Task: estimate the r²SCAN result for amorphous indium tin zinc oxide (In:Sn:Zn = 1:1:1 in atomic ratio) with interstitial hydrogen (charge state 0, H–Zn bonds 1.75 and 1.76 Å, H–In bond 2.10 Å, shortest H–O distance 2.22 Å) (remark: a learned potential made the glass).
Answer: QB(H) -0.37 e

Task: estimate the r²SCAN result for H_O in a-InWO (In:W = 5:1) (W–H–W bridge in charge state 0, bonds of 1.92 and 1.95 Å, min. H···O separation 2.30 Å) (remark: a learned potential made the glass).
Answer: QB(H) -0.47 e